Calculated properties

r2SCAN+rVV10 predicts that the band of the O-H stretch of OH bonded to Ga (2 modes per cell) at the reacting site before the step Ga-O-H* + HfCl4 → Ga-O-HfCl3* + HCl (earlier: GaMe3 binds at O-H and loses Me as CH4, then H2O replaces the grafted group's Me with OH, releasing CH4 (twice)) on α-cristobalite SiO2(101) surface with 4.9 single silanol groups per nm² (computational cell 1.6 nm² in area) (remark: such values missed their lab check in r2SCAN+rVV10) has an ω_harm (intensity-weighted mean) of 3820 cm-1, a Morse estimate of the anharmonic vibrational wave number of 3635 cm-1 and a harmonic frequency with H replaced by D of 2782 cm-1.